Simulation summary

According to DFT (PBEsol), the (100) PdCo6 surface in No. 12 (d_slab = 3.9 Å) has a surface energy of 2.97 J/m².

At the r2SCAN meta-GGA level, the (110) In4Cu surface in No. 68 (d_slab = 8.2 Å) (remark: doubtful: it includes the strain energy of another functional's geometry) shows a surface energy of 0.61 J/m².

According to r2SCAN meta-GGA, the (101) CuAl surface in No. 123 (d_slab = 10.7 Å) (remark: doubtful: it includes the strain energy of another functional's geometry) has a surface energy of 0.68 J/m².

At the DFT (PBE) level, the (10-10) hexagonal CdCsBr3 surface (d_slab = 6.6 Å) shows a surface energy of 0.08 J/m².

At the DFT (PBE) level, the (110) zinc-blende GaAs surface (d_slab = 8.0 Å) (remark: doubtful: it includes the strain energy of another functional's geometry) shows a surface energy of 0.56 J/m². When it is measured, the surface energy is 0.86 J/m² (zinc-blende, (110) face).

At the DFT-LDA level, the (11-20) Al2GaP3 surface in No. 156 (d_slab = 7.7 Å) shows a surface energy of 1.05 J/m².

According to DFT (PBEsol), the (001) MnP surface in No. 62 (d_slab = 5.8 Å) has a surface energy of 2.46 J/m².

According to DFT (PBE), the (10-10) TiHf2N3 surface in No. 164 (d_slab = 10.8 Å) (remark: doubtful: it includes the strain energy of another functional's geometry) has a surface energy of 2.68 J/m².